Crystal	Space group	Case	Method	Remark	Result
zinc-blende BAs	-	vanadium-for-boron substitution, with the pure elements as reservoirs	HSE	a hybrid suits this metal reservoir poorly; not checked against measurements	formation energy with Fermi level in mid gap 2.66 eV; most stable charge with Fermi level in mid gap 0.00 e; formation energy with Fermi level at valence band top (charge +1) 2.37 eV; formation energy with Fermi level at valence band top (charge 0) 2.66 eV; formation energy with Fermi level at valence band top (charge -1) 3.58 eV
Mg3CdTe4	P-43m	interstitial N, an ordered alloy, in the growth that favours it most, with chemical potentials relative to the elements of -1.03 eV for N	r2SCAN+rVV10 with HSE06 band edges	a lower state may be missing; not checked against measurements	formation energy with Fermi level in mid gap 3.75 eV
Zn$_{7}$MgSe$_{8}$	#216	Ga$_{Mg}$ center, an ordered alloy, with the pure elements as reservoirs	r2SCAN with HSE06 band edges	not checked against measurements	formation energy with Fermi level in mid gap 1.37 eV; most stable charge with Fermi level in mid gap 1 e
rhombohedral Bi2Te3	R-3m	interstitial Cr, with the pure elements as reservoirs	HSE	a lower state may be missing; a hybrid suits this metal reservoir poorly; not checked against measurements	formation energy with Fermi level in mid gap -0.11 eV
BiSbTe$_{3}$	#10	S$_{Te}$ center, an ordered alloy, on the 2n site with 1 Sb + 2 Bi neighbours at a mean 3.04 Å, with the pure elements as reservoirs	HSE	an unsure finite-size correction; not checked against measurements	formation energy with Fermi level in mid gap 0.04 eV; most stable charge with Fermi level in mid gap 0.00 e; formation energy with Fermi level at valence band top (charge 0) 0.04 eV
GaAlSb2	P-4m2	W on Al's site, an ordered alloy, with the pure elements as reservoirs	HSE	a hybrid suits this metal reservoir poorly; not checked against measurements	formation energy with Fermi level in mid gap 4.20 eV; most stable charge with Fermi level in mid gap 1 e; formation energy with Fermi level at valence band top (charge +1) 3.65 eV; formation energy with Fermi level at valence band top (charge 0) 4.26 eV; formation energy with Fermi level at valence band top (charge -1) 5.29 eV
ZnMgSe$_{2}$	#115	Ni$_{i}$ center, an ordered alloy, with the pure elements as reservoirs	HSE	a lower state may be missing; a hybrid suits this metal reservoir poorly; not checked against measurements	formation energy with Fermi level in mid gap 0.79 eV; most stable charge with Fermi level in mid gap 1 e; formation energy with Fermi level at valence band top (charge +2) -1.10 eV; formation energy with Fermi level at valence band top (charge +1) -0.69 eV; formation energy with Fermi level at valence band top (charge 0) 1.67 eV
Al$_{3}$InP$_{4}$	#215	Nb$_{Al}$ center, an ordered alloy, with the pure elements as reservoirs	rev-vdW-DF2 with HSE06 band edges	not checked against measurements	formation energy with Fermi level in mid gap 2.35 eV; most stable charge with Fermi level in mid gap 1 e
2H-MoTe$_{2}$	#194	Gd$_{Mo}$ center, with the pure elements as reservoirs	HSE	a hybrid suits this metal reservoir poorly; the guest's 4f shell is frozen; not checked against measurements	formation energy with Fermi level in mid gap -0.80 eV; most stable charge with Fermi level in mid gap -1 e; formation energy with Fermi level at valence band top (charge 0) -0.58 eV; formation energy with Fermi level at valence band top (charge -1) -0.19 eV; formation energy with Fermi level at valence band top (charge -2) 0.55 eV; formation energy with Fermi level at valence band top (charge -3) 1.67 eV
AlGa$_{7}$As$_{8}$	#216	Ni$_{Ga}$ center, an ordered alloy, on the 4a site with 4 As neighbours at a mean 2.46 Å, with the pure elements as reservoirs	r2SCAN with HSE06 band edges	not checked against measurements	formation energy with Fermi level in mid gap 1.51 eV; most stable charge with Fermi level in mid gap -1 e
Zn$_{4}$SeS$_{3}$	#215	Au$_{i}$ center, an ordered alloy, with the pure elements as reservoirs	r2SCAN with HSE06 band edges	a lower state may be missing; not checked against measurements	formation energy with Fermi level in mid gap 2.40 eV; most stable charge with Fermi level in mid gap 1 e
GaSb	-	Gd$_{Ga}$ center, with the pure elements as reservoirs	r2SCAN+rVV10 with HSE06 band edges	an unsure finite-size correction; the guest's 4f shell is frozen; not checked against measurements	formation energy with Fermi level in mid gap -0.06 eV; most stable charge with Fermi level in mid gap 0.00 e
BN	F-43m	Li on B's site, with the pure elements as reservoirs	rev-vdW-DF2 with HSE06 band edges	not checked against measurements	formation energy with Fermi level in mid gap 4.39 eV; most stable charge with Fermi level in mid gap -2 e
Al$_{2}$MgO$_{4}$ spinel	-	Mn$_{Mg}$ center, with the pure elements as reservoirs	rev-vdW-DF2 with HSE06 band edges	not checked against measurements	formation energy with Fermi level in mid gap 2.94 eV; most stable charge with Fermi level in mid gap 0.00 e
rhombohedral TiBaO$_{3}$	#160	Ru$_{Ti}$ center, with the pure elements as reservoirs	HSE	a hybrid suits this metal reservoir poorly; not checked against measurements	formation energy with Fermi level in mid gap 6.83 eV; most stable charge with Fermi level in mid gap 0.00 e; formation energy with Fermi level at valence band top (charge +4) 3.77 eV; formation energy with Fermi level at valence band top (charge +3) 3.82 eV; formation energy with Fermi level at valence band top (charge +2) 4.17 eV; formation energy with Fermi level at valence band top (charge +1) 4.80 eV
ferroelectric LiNbO3	R3c	Re on Li's site, with the pure elements as reservoirs	HSE	a hybrid suits this metal reservoir poorly; not checked against measurements	formation energy with Fermi level in mid gap 1.16 eV; most stable charge with Fermi level in mid gap 4 e; formation energy with Fermi level at valence band top (charge +5) -11.51 eV; formation energy with Fermi level at valence band top (charge +4) -9.10 eV; formation energy with Fermi level at valence band top (charge +3) -6.50 eV; formation energy with Fermi level at valence band top (charge +2) -2.74 eV
Ge$_{4}$SeS$_{3}$	#2	Re$_{Ge}$ center, an ordered alloy, on the 2i site with 2 S + 1 Se neighbours at a mean 2.48 Å, with the pure elements as reservoirs	HSE	a hybrid suits this metal reservoir poorly; not checked against measurements	formation energy with Fermi level in mid gap 1.42 eV; most stable charge with Fermi level in mid gap -1 e; formation energy with Fermi level at valence band top (charge +1) 1.19 eV; formation energy with Fermi level at valence band top (charge 0) 1.53 eV; formation energy with Fermi level at valence band top (charge -1) 2.24 eV
Al$_{8}$SbAs$_{7}$	#216	Ru$_{Al}$ center, an ordered alloy, on the 16e site with 3 As + 1 Sb neighbours at a mean 2.49 Å, with the pure elements as reservoirs	HSE	a hybrid suits this metal reservoir poorly; not checked against measurements	formation energy with Fermi level in mid gap 2.42 eV; most stable charge with Fermi level in mid gap 0.00 e; formation energy with Fermi level at valence band top (charge +1) 1.68 eV; formation energy with Fermi level at valence band top (charge 0) 2.42 eV; formation energy with Fermi level at valence band top (charge -1) 3.70 eV
Al$_{3}$GaP$_{4}$	#215	O$_{i}$ center, an ordered alloy, with the pure elements as reservoirs	r2SCAN with HSE06 band edges	a lower state may be missing; not checked against measurements	formation energy with Fermi level in mid gap -1.75 eV; most stable charge with Fermi level in mid gap 0.00 e
TiZrPb$_{2}$O$_{6}$	#160	Li$_{i}$ center, with the pure elements as reservoirs	r2SCAN with HSE06 band edges	a lower state may be missing; not checked against measurements	formation energy with Fermi level in mid gap -1.37 eV; most stable charge with Fermi level in mid gap 1 e
AlInP$_{2}$	#115	Ba$_{In}$ center, with the pure elements as reservoirs	rev-vdW-DF2 with HSE06 band edges	not converged with the cell's size; not checked against measurements	formation energy with Fermi level in mid gap 0.85 eV; most stable charge with Fermi level in mid gap -1 e
cubic La$_{2}$O$_{3}$	#206	Cu$_{i}$ center, with the pure elements as reservoirs	HSE	a lower state may be missing; not checked against measurements	formation energy with Fermi level in mid gap 1.26 eV; most stable charge with Fermi level in mid gap 1 e; formation energy with Fermi level at valence band top (charge +3) -2.87 eV; formation energy with Fermi level at valence band top (charge +2) -2.38 eV; formation energy with Fermi level at valence band top (charge +1) -1.21 eV; formation energy with Fermi level at valence band top (charge -1) 7.39 eV
ZnTe	-	Pt$_{i}$ center, with the pure elements as reservoirs	r2SCAN+rVV10 with HSE06 band edges	a lower state may be missing; not checked against measurements	formation energy with Fermi level in mid gap 1.49 eV; most stable charge with Fermi level in mid gap 0.00 e
InSb	-	Se$_{Sb}$ center, with the pure elements as reservoirs	HSE	an unsure finite-size correction; not checked against measurements	formation energy with Fermi level in mid gap -0.68 eV; most stable charge with Fermi level in mid gap 1 e; formation energy with Fermi level at valence band top (charge +1) -0.86 eV